First-principles data

[DFT-r2SCAN] (10-11) CaIn2P2 surface (P6_3/mmc) (remark: may be polar): surface energy γ = 0.85 J m-2
[DFT-r2SCAN] (118) Ca2Pt7HgP3 surface (I-4m2): surface energy γ = 1.16 J m-2
[DFT-r2SCAN] tetrataenite (FeNi), (100) surface: surface energy γ = 2.57 J m-2
[r²SCAN+rVV10] (10-1) Cs2N2Cl surface (C2/m): surface energy γ = 0.19 J m-2
[DFT-r2SCAN] (21-30) Hf5Sn3 surface (P6_3/mcm): surface energy γ = 1.65 J m-2
[r²SCAN+rVV10] (132) BaMnS2 surface (Pnma): surface energy γ = 0.75 J m-2
[DFT-r2SCAN] (11-20) PrPtIn surface (P-62m): surface energy γ = 1.15 J m-2
[r²SCAN+rVV10] (100) sulvanite-type Cu3TaSe4 surface: surface energy γ = 0.60 J m-2
[DFT-r2SCAN] (100) EuGd2Te4 surface (Pnma): surface energy γ = 0.36 J m-2
[DFT-r2SCAN] (10-1) SrCa(O2)2 surface (C2): surface energy γ = 0.51 J m-2
[DFT-PBEsol] VSb3O7 (P-1), (010) surface: surface energy γ = 0.34 J m-2
[r²SCAN+U] Bi2FeGaO6 (R3), (0001) surface (remark: may be polar): surface energy γ = 1.01 J m-2
[r²SCAN+rVV10] (111) NbBr4 surface (C2/m) (remark: perhaps lowered by a distortion): surface energy γ = 0.19 J m-2
[DFT-r2SCAN] Mg2SeS (R-3m), (10-14) surface: surface energy γ = 0.43 J m-2
[DFT-r2SCAN] (101) BaMgZn2 surface (Pnma): surface energy γ = 0.51 J m-2
[DFT-r2SCAN] (11-1) double perovskite Ca2FeIrO6 surface: surface energy γ = 1.38 J m-2